Simulation summary

1. NO adsorbed at the bare TiN(111) surface terminated by Ti atoms, coverage 1.08 per nm², intact: r2SCAN+rVV10 (remark: the slab's magnetism is unchecked; the slab's magnetism is probably much exaggerated) net Bader charge of the adsorbate -1.65 e, change in surface work function due to the adsorbate 0.01 eV, modulus of the adsorbate's Hirshfeld-projected spin magnetic moment 0.02 Bohr magnetons
2. the aqueous cleavage of the Si-Si bond of SiH(SiH3)(OH)-SiH3 (a cluster model of silicon) by HF2⁻, 3 further explicit waters, etchant at 1 mol/L, associative path: LC-ωPBE-D3(BJ)/SMD//B3LYP-D4 (remark: this method missed its lab check) Gibbs free energy of the product complex relative to the separated reactants at 25 °C -86.6 kJ mol⁻¹